## Pd6AuIn8 [R-3]
hybrid DFT (HSE06) results
density of states within about 0.4 eV of the Fermi level: 0.314 states/eV per atom

## ordered YSc$_{0.5}$Al$_{0.5}$N$_2$ [I$\bar{4}$], neutral Sc-on-Y antisite (site 1 of 2), 40-atom simulation cell, with respect to the elemental phases
DFT (PBEsol) results
formation energy: -0.3 eV

## SrAu$_4$ZnIn, (100)-cut slab, approx. thickness 7 Å, Ag instead of the outermost Au
GAM results
computed band gap: 0.0 eV

## La$_2$Pt$_4$AlSi$_3$ [C222], Ge replacing Si (4-fold site), on 1 of 9 sublattice sites
DFT (r2SCAN) results
lattice constant a: 6.066 Å
lattice constant b: 6.101 Å
lattice constant c: 10.07 Å
mean distance from the doped site to its 4 nearest neighbours: 2.581 Å
change in volume per atom: 0.522 %

## ordered Cd$_{0.2}$Hg$_{0.8}$S$_{0.4}$Se$_{0.6}$ [I$\bar{4}$m2], (100) surface, film thickness 6.4 Å
DFT (PBEsol) results
computed smallest direct gap: 0.704 eV

## InGaAlP3 [Cmc21], (110) surface, 11.6 Å film
PBEsol+D3(BJ) results
remark: doubtful: it includes the strain energy of another functional's geometry
surface energy: 1.0 J/m²

## Au3Ag [P-6m2], (11-20) surface, 8.6 Å film
EAM (force field) results
surface energy: 1.1 J/m²

## TaNb2Al [P4/mmm], Mo substituting for Ta, 1 in 8
OFR2 results
density of states within about 0.4 eV of the Fermi level: 0.707 states/eV per atom

## Zr5C4N [C2/m], neutral C vacancy (site 1 of 2), 30-atom cell
r2SCAN+SOC results
density of states within about 0.4 eV of the Fermi level: 0.221 states/eV per atom

## La$_3$FeAu [C2/m]
DFT (PBEsol) results
formation energy: -0.3 eV per atom

## GaAl$_5$PAs$_5$ [Pmm2], neutral vacancy on the As sublattice (site 2 of 5), 24-atom supercell
hybrid DFT (HSE06) results
computed widest gap near the Fermi level: 1.008 eV
computed gap between filled and empty levels: 0.000 eV

## VIr2 [I41/amd]
PET-OMat-S (machine-learned potential) results
formation energy: -0.5 eV per atom

## D0c Pt$_3$Al, Cu replacing Al, on 1 of 8 sublattice sites
DFT (LDA) results
remark: doubtful: it includes the strain energy of another functional's geometry
substitution energy: 2.9 eV

## Nb$_5$Mo$_4$ [P$\bar{3}$m1]
BEEF-vdW results
remark: doubtful: it includes the strain energy of another functional's geometry
formation energy: -0.1 eV per atom

## Li2BaCd2Ge2 [R-3m]
DFT (LDA) results
remark: doubtful: it includes the strain energy of another functional's geometry
formation energy: -0.5 eV per atom

## Mg$_4$Zr$_5$ [I4/mmm], (100) surface, film thickness 9.4 Å
DFT (LDA) results
computed band gap: 0.0 eV

## zinc molybdate [C2/m], N replacing O (site 3 of 5), on 1 of 16 sublattice sites
DD-PBE0 results
computed widest gap near the Fermi level: 3.812 eV
computed gap between filled and empty levels: 3.812 eV
net spin moment of the cell: 1 μB
largest spin moment on one atom: 0.702 μB
measured: undoped ZnMoO4 (wolframite, P2/c): band gap = 3.22 eV

## Ag$_3$TeSe$_2$SF [Cm]
hybrid DFT (HSE06) results
formation energy: -0.4 eV per atom

## Sc$_5$Co$_2$As [Fmmm], neutral As-on-Co antisite, 32-atom supercell
r2SCAN+rVV10 results
density of states within about 0.4 eV of the Fermi level: 0.852 states/eV per atom

## antiperovskite Ba3SnO [Pm-3m], As substituting for O, 1 in 8
hybrid DFT (HSE06) results
remark: doubtful
substitution energy: 4.8 eV

## Ta$_2$RuNi$_5$ [Cmmm]
N12 results
density of states within about 0.4 eV of the Fermi level: 0.620 states/eV per atom

## LaAsS [Pnma]
DFT (r2SCAN) results
lattice constant a: 17.79 Å
lattice constant b: 3.972 Å
lattice constant c: 4.087 Å

## HfZr$_2$Cu [P4/mmm], neutral Zr-on-Cu antisite, 32-atom supercell
DFT (r2SCAN) results
mean outward shift of the defect site's first shell of neighbours: 0.055 Å
largest shift of a host atom: 0.078 Å

## LiSc$_2$NbN$_4$ [Fmm2], P replacing N (next to 1 Li, 1 Nb and 4 Sc), on 1 of 16 sublattice sites
hybrid DFT (HSE06) results
computed widest gap near the Fermi level: 1.662 eV
computed gap between filled and empty levels: 1.662 eV